Relaxed structures from a DFT study of interstitial N in BN (F-43m)

They can include metastable forms, forms that only their symmetry keeps from distorting, and reference structures, such as a clean host or a free molecule. Many lattices were held, and may come from another functional. Learned potentials proposed many of the starting structures, and made any amorphous part.

A supercell with the defect (48 B and 49 N atoms, net moment 1 μB), relaxed in r2SCAN:
97
Lattice="7.2196 -3.6098 3.6098 7.2196 -1.8049 -5.4147 0 9.0245 -1.8049" pbc="T T T"
B 7.215 1.806 -5.422
B 9.021 3.613 -5.41
B 7.226 5.417 -5.416
B 5.426 7.21 -5.418
N 8.118 -0.905 -4.522
N 6.316 0.901 -4.513
N 9.905 0.903 -4.521
N 8.117 2.708 -4.512
N 11.705 2.697 -4.501
N 6.327 4.512 -4.517
N 9.917 4.515 -4.498
N 4.526 6.292 -4.533
B 10.817 -3.605 -3.602
B 9.021 -1.802 -3.609
B 7.217 -0.003 -3.611
B 10.812 0.014 -3.613
B 5.421 1.808 -3.616
B 9.012 1.803 -3.614
B 12.63 1.804 -3.608
B 7.216 3.611 -3.605
B 10.812 3.606 -3.602
B 3.65 3.653 -3.615
B 5.403 5.41 -3.639
B 9.021 5.434 -3.589
B 3.649 7.173 -3.619
N 6.248 6.31 -2.751
N 8.125 -2.705 -2.698
N 11.73 -2.693 -2.713
N 6.327 -0.908 -2.701
N 9.924 -0.894 -2.71
N 13.539 -0.891 -2.706
N 4.526 0.899 -2.707
N 8.118 0.897 -2.705
N 11.728 0.907 -2.712
N 6.313 2.701 -2.709
N 9.913 2.704 -2.713
N 13.548 2.706 -2.717
N 2.807 2.789 -2.71
N 4.523 4.525 -2.715
N 8.102 4.533 -2.667
N 11.735 4.502 -2.7
N 2.713 6.307 -2.708
B 12.603 -3.608 -1.784
B 7.223 -1.82 -1.785
B 10.857 -1.794 -1.83
B 5.422 -0.004 -1.803
B 9.022 0 -1.799
B 12.643 0.007 -1.808
B 3.643 1.811 -1.789
B 7.215 1.802 -1.806
B 10.822 1.805 -1.818
B 1.809 3.613 -1.818
B 5.374 3.572 -1.803
B 9.024 3.604 -1.793
B 7.005 5.328 -1.818
B 3.603 5.412 -1.805
B 1.807 7.222 -1.813
N 10.006 -2.695 -0.944
N 4.511 -0.906 -0.904
N 8.142 -0.921 -0.863
N 11.752 -0.888 -0.913
N 2.776 0.888 -0.858
N 6.32 0.903 -0.901
N 9.93 0.91 -0.91
N 0.881 2.686 -0.942
N 4.503 2.69 -0.892
N 8.119 2.705 -0.903
N 6.215 4.429 -0.899
N 10.022 4.425 -0.903
N 2.701 4.51 -0.898
N 0.909 6.323 -0.905
N 4.494 6.317 -0.897
B 10.868 -3.631 -0.007
B 5.374 -1.787 -0.01
B 9.235 -1.717 -0.015
B 3.632 0.005 0.028
B 7.212 0.006 0.013
B 1.794 1.786 -0.019
B 5.414 1.808 0.009
B 9.024 1.804 -0.002
B 3.589 3.602 0.004
B 7.209 3.605 -0.011
B 5.36 5.395 0.017
N 7.486 -2.708 0.906
N 8.754 -2.709 0.901
N 2.707 -0.901 0.907
N 6.22 -0.815 0.903
N 4.501 0.93 0.92
N 8.124 0.905 0.903
N 6.322 2.708 0.908
N 8.14 4.53 0.863
B 9.23 -3.702 1.82
B 7.004 -1.716 1.821
B 5.379 0.048 1.806
B 7.222 1.81 1.808
N 6.237 -2.701 2.75
B 7.218 -3.595 3.59

A supercell with the defect (48 B and 49 N atoms, net moment 1 μB), relaxed in HSE06:
97
Lattice="7.2196 -3.6098 3.6098 7.2196 -1.8049 -5.4147 0 9.0245 -1.8049" pbc="T T T"
B 7.215 1.805 -5.421
B 9.021 3.614 -5.41
B 7.226 5.417 -5.416
B 5.426 7.21 -5.418
N 8.118 -0.905 -4.522
N 6.315 0.901 -4.513
N 9.905 0.903 -4.521
N 8.117 2.708 -4.512
N 11.705 2.697 -4.501
N 6.327 4.513 -4.517
N 9.917 4.515 -4.498
N 4.525 6.292 -4.533
B 10.818 -3.605 -3.602
B 9.021 -1.802 -3.609
B 7.217 -0.003 -3.611
B 10.812 0.014 -3.613
B 5.421 1.807 -3.616
B 9.012 1.803 -3.614
B 12.63 1.804 -3.609
B 7.216 3.611 -3.605
B 10.813 3.606 -3.602
B 3.65 3.653 -3.616
B 5.403 5.41 -3.639
B 9.022 5.434 -3.589
B 3.65 7.173 -3.618
N 8.125 -2.705 -2.698
N 11.731 -2.694 -2.714
N 6.327 -0.908 -2.701
N 9.924 -0.894 -2.71
N 13.539 -0.891 -2.706
N 4.526 0.899 -2.707
N 8.117 0.897 -2.705
N 11.728 0.907 -2.712
N 6.312 2.701 -2.709
N 9.913 2.704 -2.713
N 13.548 2.706 -2.718
N 2.807 2.788 -2.709
N 4.523 4.525 -2.715
N 8.101 4.532 -2.667
N 11.735 4.502 -2.7
N 2.713 6.308 -2.708
N 6.249 6.309 -2.75
B 12.603 -3.608 -1.784
B 7.223 -1.82 -1.785
B 10.857 -1.793 -1.83
B 5.421 -0.004 -1.802
B 9.022 0 -1.799
B 12.643 0.007 -1.809
B 3.642 1.81 -1.79
B 7.215 1.802 -1.806
B 10.822 1.805 -1.818
B 1.809 3.613 -1.818
B 5.373 3.572 -1.804
B 9.024 3.604 -1.793
B 7.005 5.326 -1.82
B 3.604 5.412 -1.805
B 1.807 7.222 -1.813
N 10.005 -2.694 -0.943
N 4.511 -0.906 -0.904
N 8.142 -0.921 -0.864
N 11.752 -0.888 -0.913
N 2.775 0.887 -0.86
N 6.32 0.903 -0.901
N 9.93 0.91 -0.909
N 0.881 2.687 -0.941
N 4.503 2.69 -0.892
N 8.119 2.705 -0.903
N 6.216 4.43 -0.898
N 10.021 4.425 -0.903
N 2.701 4.511 -0.897
N 0.909 6.323 -0.905
N 4.494 6.317 -0.897
B 10.866 -3.63 -0.006
B 5.376 -1.788 -0.009
B 9.236 -1.715 -0.018
B 3.632 0.004 0.028
B 7.212 0.006 0.013
B 1.794 1.787 -0.019
B 5.414 1.808 0.009
B 9.024 1.805 -0.002
B 3.59 3.602 0.004
B 7.209 3.605 -0.011
B 5.361 5.396 0.016
N 7.489 -2.708 0.906
N 8.751 -2.709 0.901
N 2.707 -0.901 0.907
N 6.221 -0.816 0.902
N 4.501 0.93 0.919
N 8.124 0.905 0.903
N 6.321 2.708 0.908
N 8.14 4.53 0.863
B 9.231 -3.704 1.823
B 7.003 -1.714 1.824
B 5.379 0.048 1.807
B 7.222 1.81 1.808
N 6.237 -2.7 2.749
B 7.218 -3.595 3.59

A supercell with the defect (48 B and 49 N atoms, net moment 1 μB), relaxed in PBEsol:
97
Lattice="7.2196 -3.6098 3.6098 7.2196 -1.8049 -5.4147 0 9.0245 -1.8049" pbc="T T T"
B 7.215 1.805 -5.421
B 9.021 3.614 -5.41
B 7.227 5.417 -5.416
B 5.427 7.21 -5.418
N 8.118 -0.905 -4.522
N 6.316 0.901 -4.513
N 9.904 0.903 -4.521
N 8.117 2.708 -4.512
N 11.705 2.696 -4.501
N 6.328 4.512 -4.517
N 9.917 4.515 -4.498
N 4.526 6.291 -4.534
B 10.818 -3.606 -3.601
B 9.021 -1.802 -3.609
B 7.217 -0.003 -3.611
B 10.811 0.015 -3.613
B 5.42 1.807 -3.616
B 9.011 1.803 -3.614
B 12.63 1.804 -3.609
B 7.217 3.611 -3.605
B 10.813 3.606 -3.602
B 3.651 3.654 -3.617
B 5.403 5.409 -3.64
B 9.021 5.434 -3.588
B 3.651 7.172 -3.617
N 6.249 6.311 -2.752
N 8.125 -2.705 -2.698
N 11.731 -2.694 -2.714
N 6.327 -0.908 -2.701
N 9.923 -0.894 -2.71
N 13.54 -0.891 -2.706
N 4.525 0.899 -2.707
N 8.117 0.897 -2.705
N 11.728 0.906 -2.712
N 6.312 2.701 -2.709
N 9.912 2.704 -2.713
N 13.549 2.705 -2.718
N 2.808 2.79 -2.708
N 4.524 4.526 -2.715
N 8.102 4.534 -2.667
N 11.735 4.502 -2.7
N 2.714 6.308 -2.708
B 12.602 -3.606 -1.783
B 7.223 -1.819 -1.785
B 10.857 -1.792 -1.831
B 5.421 -0.004 -1.802
B 9.021 0 -1.799
B 12.643 0.008 -1.809
B 3.64 1.81 -1.79
B 7.215 1.803 -1.806
B 10.822 1.806 -1.818
B 1.81 3.612 -1.818
B 5.372 3.571 -1.805
B 9.024 3.605 -1.793
B 7.006 5.324 -1.822
B 3.604 5.411 -1.804
B 1.807 7.223 -1.813
N 10.006 -2.696 -0.945
N 4.511 -0.906 -0.904
N 8.142 -0.922 -0.863
N 11.752 -0.888 -0.913
N 2.775 0.889 -0.857
N 6.32 0.903 -0.901
N 9.93 0.91 -0.91
N 0.882 2.686 -0.942
N 4.502 2.69 -0.891
N 8.119 2.705 -0.903
N 6.214 4.428 -0.897
N 10.022 4.423 -0.904
N 2.701 4.511 -0.897
N 0.909 6.323 -0.906
N 4.495 6.317 -0.897
B 10.865 -3.63 -0.005
B 5.377 -1.788 -0.008
B 9.235 -1.714 -0.02
B 3.633 0.003 0.029
B 7.212 0.005 0.013
B 1.794 1.787 -0.02
B 5.414 1.808 0.009
B 9.024 1.805 -0.002
B 3.59 3.602 0.004
B 7.209 3.606 -0.011
B 5.362 5.395 0.016
N 7.483 -2.708 0.907
N 8.756 -2.709 0.901
N 2.707 -0.902 0.907
N 6.22 -0.814 0.901
N 4.501 0.931 0.92
N 8.124 0.905 0.902
N 6.322 2.708 0.908
N 8.139 4.531 0.863
B 9.23 -3.705 1.825
B 7.004 -1.713 1.827
B 5.379 0.05 1.808
B 7.222 1.81 1.807
N 6.237 -2.702 2.751
B 7.218 -3.596 3.59

A supercell with the defect (48 B and 49 N atoms, net moment 1 μB), relaxed in RPBE:
97
Lattice="7.2196 -3.6098 3.6098 7.2196 -1.8049 -5.4147 0 9.0245 -1.8049" pbc="T T T"
B 7.215 1.805 -5.421
B 9.021 3.613 -5.41
B 7.227 5.417 -5.416
B 5.427 7.21 -5.418
N 8.118 -0.905 -4.522
N 6.316 0.901 -4.513
N 9.904 0.903 -4.521
N 8.117 2.708 -4.513
N 11.705 2.696 -4.501
N 6.328 4.512 -4.518
N 9.917 4.515 -4.498
N 4.526 6.291 -4.534
B 10.818 -3.606 -3.601
B 9.021 -1.802 -3.609
B 7.217 -0.003 -3.611
B 10.811 0.015 -3.613
B 5.42 1.807 -3.616
B 9.011 1.803 -3.614
B 12.631 1.804 -3.609
B 7.217 3.611 -3.605
B 10.813 3.606 -3.602
B 3.65 3.654 -3.617
B 5.403 5.409 -3.64
B 9.021 5.434 -3.589
B 3.651 7.172 -3.617
N 6.249 6.312 -2.753
N 8.125 -2.705 -2.699
N 11.731 -2.694 -2.714
N 6.327 -0.908 -2.701
N 9.923 -0.894 -2.71
N 13.54 -0.891 -2.706
N 4.525 0.899 -2.707
N 8.117 0.897 -2.705
N 11.728 0.906 -2.712
N 6.312 2.701 -2.709
N 9.912 2.704 -2.713
N 13.549 2.705 -2.718
N 2.807 2.79 -2.708
N 4.524 4.526 -2.715
N 8.102 4.533 -2.668
N 11.735 4.501 -2.7
N 2.713 6.308 -2.708
B 12.602 -3.606 -1.783
B 7.223 -1.819 -1.786
B 10.857 -1.792 -1.831
B 5.421 -0.004 -1.803
B 9.021 0 -1.799
B 12.643 0.008 -1.809
B 3.64 1.81 -1.79
B 7.215 1.803 -1.806
B 10.822 1.805 -1.818
B 1.809 3.613 -1.818
B 5.372 3.571 -1.805
B 9.024 3.604 -1.793
B 7.006 5.324 -1.823
B 3.604 5.411 -1.804
B 1.807 7.223 -1.813
N 10.006 -2.696 -0.946
N 4.511 -0.906 -0.904
N 8.141 -0.921 -0.864
N 11.752 -0.888 -0.913
N 2.775 0.889 -0.857
N 6.32 0.903 -0.902
N 9.93 0.91 -0.91
N 0.882 2.686 -0.941
N 4.502 2.69 -0.891
N 8.119 2.705 -0.903
N 6.215 4.428 -0.897
N 10.021 4.423 -0.904
N 2.701 4.511 -0.897
N 0.909 6.323 -0.906
N 4.495 6.317 -0.897
B 10.865 -3.63 -0.006
B 5.377 -1.788 -0.009
B 9.234 -1.714 -0.02
B 3.633 0.003 0.03
B 7.212 0.005 0.013
B 1.794 1.787 -0.019
B 5.414 1.808 0.009
B 9.024 1.805 -0.002
B 3.59 3.602 0.004
B 7.209 3.606 -0.011
B 5.362 5.395 0.016
N 7.482 -2.708 0.907
N 8.758 -2.709 0.901
N 2.707 -0.902 0.907
N 6.22 -0.814 0.901
N 4.501 0.931 0.92
N 8.124 0.905 0.902
N 6.322 2.708 0.908
N 8.139 4.53 0.864
B 9.23 -3.705 1.825
B 7.005 -1.713 1.827
B 5.379 0.05 1.808
B 7.222 1.81 1.808
N 6.237 -2.702 2.752
B 7.218 -3.596 3.59
